{"formula": "amorphous TiO2 surface bearing 4.1 OH groups per nm²", "case": "H2 adsorbed on a full inhibitor layer of trimethoxy(propyl)silane (bound by Si(nPr)(OMe)3 + H* → SiC5H13O2* + CH4O; 2.0 per nm²), 1.46 nm² cell", "xc": "HSE06-D3(BJ)//r²SCAN+rVV10", "remark": "r2SCAN+rVV10 missed its lab check on layers' densities and losses; one patch of a glass that a learned potential made", "adsorption energy for molecular (undissociated) adsorption, negative if favorable [eV]": -0.11}